DFT results

Task: estimate the r2SCAN meta-GGA result for BaSr3Ti4O12 (Amm2).
Answer: mean electron mass 0.63 electron masses

Q: What does AM05 give for Zr$_2$AuNiCu$_2$In$_2$ (P-4m2, no. 115)?
A: The density of states within about 0.2 eV of the Fermi level is 0.239 states/eV per atom.

Q: What does vdW-DF2 give for Hf$_2$V$_3$Rh (R-3m, no. 166) (biaxial ε$_∥$ = -1%, (0001) plane)?
A: The density of states within about 0.2 eV of the Fermi level is 0.793 states/eV per atom.

Q: What does GAM give for HfPtS$_4$ (C2/m, no. 12) (remark: doubtful: it includes the strain energy of another functional's geometry)?
A: The energy of formation is -0.53 eV per atom.

Task: estimate the DFT (PBEsol) result for NbMo$_2$O$_6$ (P4$_2$/mnm, no. 136) (biaxial ε$_∥$ = +1.5%, (100) plane).
Answer: theoretical band gap 0.00 eV

Q: What does HSE06 hybrid DFT give for Mg$_2$GdCu (I4/mmm, no. 139)?
A: The energy of formation is 0.06 eV per atom.

Task: estimate the r2SCAN meta-GGA result for lanthanum lutetium oxide (LaLuO$_3$) (R-3c, no. 167).
Answer: volume 14.8 Å³ per atom

Q: What does PET-OMAD-S (machine-learned potential) give for Mg$_6$Pd$_8$BiAs (P2/m, no. 10)?
A: The shear modulus (Hill average) is 25.47 GPa, the Young's modulus (Hill average) is 70.69 GPa, the Poisson's ratio (Hill average) is 0.388, the longitudinal speed of sound in a polycrystal is 4.100 km/s, the transverse speed of sound in a polycrystal is 1.756 km/s and the elastic Debye temperature is 234.0 K.